DFT results

Formula; Space group; Functional; Remark; Enthalpy of formation [eV/atom]; measured
AlCu; C2/m; LDA; doubtful: it includes the strain energy of another functional's geometry; -0.14; AlCu (η2, C2/m): formation enthalpy -39.9 kJ/mol